compound; space group; theory; 400–700 nm absorption cross section per volume of a sphere in water in the small-particle limit [μm²/μm³]; 700–1350 nm absorption cross section per volume of a sphere in water in the small-particle limit [μm²/μm³]
tetragonal Hf2FeZn; P4/mmm; r²SCAN; 12; 6.0
Sc4Se5S; C2/m; r²SCAN; 7.6; 0.11
tetragonal Cu2AuAsS4; I-42m; r²SCAN; 9.3; 6.7
rhombohedral Cu2Al3; R-3m; r²SCAN; 8.9; 2.0
tetragonal HfNiPt; P4/nmm; r²SCAN; 11; 3.7
tetragonal BaMg9In2; I4_1/amd; r²SCAN; 10; 2.7
monoclinic Ba5Au2Zn5; C2/m; r²SCAN; 37; 7.0
rhombohedral Pt2AgIn4; R-3m; r²SCAN; 22; 3.5
CoNiZn2; P4/mmm; r²SCAN; 22; 4.1
tetragonal Sc4Pd5Cu; P4/mmm; r²SCAN; 26; 7.9
tetragonal Sc5Ag4Au; P4/mmm; r²SCAN; 27; 10
tetragonal Y2RuIr3Si4; P-4m2; r²SCAN; 17; 7.1
tetragonal CaMg2Pd9; P4/mmm; r²SCAN; 18; 5.8
trigonal FeRh2O6; P-31m; r²SCAN+U; 14; 11
PrHg; Pm-3m; r²SCAN; 18; 5.7
Y2Au3Sn; Pmm2; r²SCAN; 20; 7.0
tetragonal La2Ir3PtAl4; P-4m2; r²SCAN; 14; 5.8
monoclinic Mg3Ag4Ga2; C2/m; r²SCAN; 10; 3.7
Sc8ZrN6; R-3; r²SCAN; 33; 7.8
Sr2SnSi2; Cmmm; r²SCAN; 15; 9.6
cubic V2CrMn; F-43m; r²SCAN; 8.8; 4.4
rhombohedral SrPdPt2; R-3m; r²SCAN; 19; 4.4
monoclinic RuRhSi2; Cm; r²SCAN; 10; 5.6
trigonal LaScPt2Ga2; P-3m1; r²SCAN; 19; 7.0